Simulation summary

* Zn3Ta [Pm-3m]: r2SCAN states at the Fermi level 0.29 per eV per atom